rhombohedral B4C: theory against experiment

### Transverse speed of sound
| source | value | notes |
|---|---|---|
| DFT-LDA | 8.32 km/s | calculated |
| r²SCAN+rVV10 | 8.67 km/s | calculated |
| vdW-DF-cx | 8.3 km/s | calculated |
| vdW-DF3-opt2 | 8.38 km/s | calculated |
| rev-vdW-DF2 | 8.39 km/s | calculated |
| r2SCAN meta-GGA | 8.71 km/s | calculated |
| vdW-DF2 | 8.77 km/s | calculated |
| revTPSS | 8.31 km/s | calculated |
| optB86b-vdW | 8.39 km/s | calculated |
| DFT (PBE) | 8.44 km/s | calculated |
| DFT (PBEsol) | 8.29 km/s | calculated |
| optB88-vdW | 8.51 km/s | calculated |
| BEEF-vdW | 8.53 km/s | calculated |
| PBE+D3 | 8.41 km/s | calculated |
| lab | 8.74 km/s | ceramic, density 2.51 g/cm3 |

### Longitudinal speed of sound
| source | value | notes |
|---|---|---|
| vdW-DF-cx | 13.5 km/s | calculated |
| DFT (PBEsol) | 13.6 km/s | calculated |
| BEEF-vdW | 13.7 km/s | calculated |
| DFT (PBE) | 13.7 km/s | calculated |
| optB88-vdW | 13.7 km/s | calculated |
| AM05 | 13.6 km/s | calculated |
| revPBE | 13.6 km/s | calculated |
| DFT-LDA | 13.7 km/s | calculated |
| r²SCAN+rVV10 | 14 km/s | calculated |
| r²SCAN+D3 | 14 km/s | calculated |
| PBE+D3 | 13.7 km/s | calculated |
| vdW-DF2 | 13.8 km/s | calculated |
| r2SCAN meta-GGA | 14 km/s | calculated |
| MS2 | 14.1 km/s | calculated |
| lab | 14040 m/s, or 14.04 km/s | ceramic, ultrasonic |
| lab | 14.3 km/s | - |
| lab | 14140 m/s, or 14.14 km/s | ceramic, ultrasonic |

### Lattice constant c
| source | value | notes |
|---|---|---|
| vdW-DF3-opt2 | 12.08 Å | calculated |
| vdW-DF2 | 12.17 Å | calculated |
| PBE+D3 | 12.03 Å | calculated |
| r²SCAN+rVV10 | 12.07 Å | calculated |
| DFT (PBEsol) | 12.06 Å | calculated |
| r²SCAN-L | 12.09 Å | calculated |
| r²SCAN+D4 | 12.05 Å | calculated |
| r2SCAN meta-GGA | 12.08 Å | calculated |
| MS2 | 12.07 Å | calculated |
| revPBE | 12.17 Å | calculated |
| DFT-LDA | 11.96 Å | calculated |
| DFT (PBE) | 12.11 Å | calculated |
| PBE0 | 12.04 Å | calculated |
| HSE06 hybrid DFT | 12.03 Å | calculated |
| lab | 12.1 Å | - |
| lab | 12.144 Å | rhombohedral |
| lab | 12.07 Å | - |